- m-zirconia, Si on the Zr site, net magnetization 1 μB (q = +1), 0 μB (q = 0), metastable geometry for q = 0: DD-r2SCAN (remark: it has rearranged away from the named sites; the carrier changes its orbital on the way; such barriers missed their lab check, and real ones can be far lower) classical capture barrier from the configuration-coordinate curves (electron capture at charge +1) 1.73 eV, Marcus capture barrier (electron capture at charge +1) 1.61 eV
- the aqueous cleavage of the Ge-Si bond of Ge(SiH3)(OH)2-SiH3 (a cluster model of SiGe) by two HF, 3 further explicit waters, etchant at 1 mol/L, its parts already together, direct path with no adduct: ωB97M-V/C-PCM//B3LYP-D4 (remark: this method missed its lab check; in ωB97M-V/SMD it lies below a neighboring minimum, so is no barrier from that side) Gibbs energy of the second transition state relative to the separated reactants (2 H transfers, 25 °C) 153.4 kJ/mol
- Sc/Nb-codoped ZrO2 in the antipolar Pbca phase, 6.25 cation% Sc and 6.25 cation% Nb, zero external stress, random alloy modelled by one Zr28Sc2Nb2O64 SQS: DFT (r2SCAN) (remark: not checked against measurements) shortest edge of the pseudocubic cell 5.028 Å, middle edge of the pseudocubic cell 5.085 Å, longest edge of the pseudocubic cell 5.255 Å
- wurtzite zinc oxide [P63mc], Ir on the Zn site: DFT (r2SCAN) distance from the Ir atom to its nearest neighbour, O (charge 0) 2.04 Å, displacement of the Ir atom from the lattice site (charge 0) 0.46 Å